DFT results

AgCu2Al (Pmmn), (100) slab, slab thickness = 8.6 Å
functional: HSE
work function: 4.73 eV

Ta2AlC MAX phase, (10-10) slab, slab thickness = 8.0 Å
functional: r²SCAN
work function: 4.28 eV

Pt3Sn4 (C2/m), (110) slab, slab thickness = 8.0 Å
functional: r2SCAN+SOC
work function: 4.63 eV

SrMgGa4 (P-6m2), (11-20) slab, slab thickness = 6.6 Å
functional: r2SCAN+D3(BJ)
work function: 3.38 eV

Ni5Cu4 (I4/mmm), (001) slab, slab thickness = 3.5 Å
functional: HSE12s
remark: doubtful
work function: 4.25 eV

ScIrAl2 (Cmcm), (001) surface, 10.5 Å film
functional: GGA-PBEsol
remark: doubtful
work function: 4.03 eV

iridium monoboride (P4/nmm), (100) slab, slab thickness = 4.3 Å
functional: r2SCAN+SOC
work function: 5.17 eV

Ta2NbVN4 (P-6m2), (11-20) slab, slab thickness = 4.3 Å
functional: r²SCAN
work function: 3.98 eV